First-principles data

Formula & Space group & System & Method & Remark & Result & expt. \\
\hline
Au2SiTeS2 & #69 & - & r2SCAN+rVV10 & - & crystal density 5.43 g cm⁻³; ΔE vs. competing phases 243 meV atom⁻¹; cohesive energy 3.68 eV atom⁻¹ & - \\
Er5S7 & #12 & - & DFT-r2SCAN & 4f moments left out & magnetization M 0.00 μB per atom & - \\
CdAl4As4Se & R3m & element: Al & r2SCAN, with a core hole & - & average Al 2p3/2 binding energy (core-hole method) 72.72 eV; ΔEB of Al 2p3/2 (max − min over sites) 0.54 eV & - \\
yttrium disilicide(021) slab & #63 & - & DFT-r2SCAN & - & surface energy σ 0.71 J m⁻² & - \\
CaHo2Te2Se2 & P2/m & (111) surface & r2SCAN+rVV10 & - & surface energy σ 0.52 J m⁻² & - \\
Mn2CoSn & Imm2 & (103) surface & DFT-r2SCAN & - & surface energy σ 1.12 J m⁻² & - \\
Cu2Te3 & #12 & - & DFT-HSE06 & - & calculated bandgap energy 0.00 eV & - \\
BaV4O10 & P-1 & - & r2SCAN+U & - & formation energy -2.61 eV atom⁻¹ & - \\
HfPdGa2 & #62 & - & DFT-r2SCAN & - & crystal density 10.78 g cm⁻³; ΔE vs. competing phases -5 meV atom⁻¹; cohesive energy 4.70 eV atom⁻¹; Fermi-level density of states 0.14 per eV per atom & - \\
Ta2Mn3Ir & R-3m & (11-20) surface & DFT-r2SCAN & - & surface energy σ 2.45 J m⁻² & - \\
CdBeSe2 & I-42d & - & DFT-r2SCAN & - & bulk modulus 64 GPa & - \\
half-Heusler NbCoSb(110) slab & #216 & - & RPBE & - & H adsorption energy (RPBE) -0.52 eV; RPBE adsorption energy of OH -1.217 eV; RPBE-calculated ΔE_ads(H) − ΔE_ads(OH) 0.70 eV & - \\
Zr10ReSb5 & #97 & - & DFT-r2SCAN & - & crystal density 8.08 g cm⁻³; ΔE vs. competing phases 18 meV atom⁻¹; cohesive energy 5.53 eV atom⁻¹; Fermi-level density of states 0.65 per eV per atom & - \\
Ba12FeRu3O28 & #1 & - & DFT-r2SCAN & - & crystal density 5.90 g cm⁻³; ΔE vs. competing phases 152 meV atom⁻¹; cohesive energy 4.90 eV atom⁻¹ & - \\
FeCo7 & #229 & - & DFT-r2SCAN & - & formation energy -0.05 eV atom⁻¹ & - \\
Hf3Zr2N4 & C2/m & (20-3) surface, slab: large & RPBE & - & H adsorption energy (RPBE) -1.371 eV & - \\
nickel digermanide & #64 & O(i) & DFT-r2SCAN & - & binding energy (BE) of one additional O atom 1.17 eV; effective volume of one added oxygen atom 9.6 Å3; net cell magnetic moment change ΔM for one added O atom 0.00 μ_B & - \\
CsZnBr3 & C2/c & - & r2SCAN+rVV10 & - & magnetization M 0.00 μB per atom & - \\
ordered GeTe0.75Se0.25 & #160 & - & r2SCAN+rVV10 & - & formation energy of the most stable exchange antisite pair 1.23 eV & - \\
Fe5AlSi4 & P4/mmm & - & DFT-r2SCAN & - & degree of elongation of the equilibrium particle shape 1; flatness of the equilibrium crystal shape 1; average surface energy γ_avg of the Wulff particle 2.327 J m⁻²; E_f of a 5 nm nanoparticle -0.085 eV atom⁻¹; sphericity (Wulff construction) 0.91 & - \\
Ag5Ga2 & #15 & - & r2SCAN+rVV10 & - & G 25 GPa; Young's modulus 70 GPa & - \\
HgZn15Ga8O16N8 & #1 & - & B3LYP & - & magnetization M 0.00 μB per atom & - \\
BaFe3As3 & #11 & - & DFT-r2SCAN & the magnetic order is undecided & maximum local moment m_max 2.83 μ_B; saturation magnetization 0.62 T; magnitude of the spin polarisation P at the Fermi energy 4 % & - \\
Ni5Ge2 & P63cm & - & DFT-PBEsol & - & formation energy -0.33 eV atom⁻¹ & - \\
Fe3Co4(110) slab & #139 & - & RPBE & on (110), next to Co and Fe & DFT-RPBE energy of side-by-side H2O dissociation products -0.92 eV & - \\
low-pressure magnesium boronitride & - & - & r2SCAN+rVV10 & - & self-trapped hole level depth 0.83 eV; STH binding energy 0.218 eV & - \\
BaZn2(AsO4)2 & P21/c & - & r2SCAN+rVV10 & - & crystal density 5.36 g cm⁻³; ΔE vs. competing phases -25 meV atom⁻¹; cohesive energy 4.59 eV atom⁻¹ & - \\
Ba2Cu2Cd2S5 & C2/m & (001) surface & DFT-r2SCAN & - & surface energy σ 0.37 J m⁻² & - \\
Ti4In2ON & #164 & - & DFT-r2SCAN & - & magnetization M 0.00 μB per atom & - \\
MnPd3Te8 & C2/m & - & r2SCAN+rVV10 & the magnetic order is undecided & magnetization M 0.00 μB per atom & - \\
wurtzite CdSe & P63mc & - & DFT-HSE06 & - & magnetization M 0.00 μB per atom & - \\
chalcopyrite ZnSnAs2 & I-42d & - & r2SCANh & - & formation energy -0.28 eV atom⁻¹ & formation enthalpy -58.6 kJ/mol \\